Computed values

crystal	symmetry	method	remark	result
LaMgNaSb2	No. 156	r²SCAN	-	calculated smallest direct band-gap energy E_g,dir 1.55 eV
Ag2CO3	No. 1	r2SCAN+D4	-	magnetic moment 0.00 Bohr magnetons per atom
Eu2CoGa6	Fm-3m	GGA-PBE	-	enthalpy of formation -0.47 eV atom⁻¹
Sm3NiAl3Ge2	P-62m	r²SCAN	4f moments left out	magnetic moment 0.00 Bohr magnetons per atom
AcLaMo2N6	No. 146	r2SCAN+D4	-	position of the strongest infrared absorption line 305 1/cm; integrated molar absorption coefficient of the strongest IR line 12978 km/mol per formula unit; total integrated infrared absorption intensity per unit volume 236.14 km/mol per Å³; ratio of strongest-line to total infrared intensity (I_max/I_tot) 41 %; ω_max(Γ) without LO-TO splitting 945 1/cm
ILaN2Zr	No. 63	r2SCAN+rVV10	-	ρ_calc 5.76 g/cm3; signed distance to the hull of all other phases (positive above) 171 meV per atom; cohesive energy 5.95 eV atom⁻¹
BeFe3HfTa	No. 164	r²SCAN	-	enthalpy of formation -0.18 eV atom⁻¹
CeIrAl4	Cmcm	r²SCAN	-	ρ_calc 6.46 g/cm3; signed distance to the hull of all other phases (positive above) 76 meV per atom; cohesive energy 4.96 eV atom⁻¹; N(E_F) 0.49 per eV per atom
Ba4S5Zn	No. 12	r²SCAN	-	enthalpy of formation -2.11 eV atom⁻¹
AsKTe2	No. 166	r2SCAN+rVV10	-	V/N 31.7 Å³ per atom
SSeTiY	No. 186	GGA-PBE	-	B_0 97 GPa
Ge3O11Sr3Ti2	No. 65	r²SCAN	-	magnetic moment 0.00 Bohr magnetons per atom
FeNiP2	No. 26	r²SCAN	-	V/N 11.5 Å³ per atom
B3DyO6	No. 1	r2SCAN+rVV10	-	shear elastic modulus 35 GPa; E 89 GPa
CaCO3	P41	HSE	-	calculated E_g 6.68 eV
tetragonal Na3S4Sb	-	HSE	-	calculated smallest direct band-gap energy E_g,dir 3.10 eV